- Pb₈Sn₂S₈TeSe (space group Amm2, no. 38): PET-MAD-S 1.6 (machine-learned potential) (remark: doubtful: the cell and its end members may not have kept one structure) energy of mixing from Pb4SnS4Se and Pb4SnS4Te in the I4mm structure 5.177 meV/atom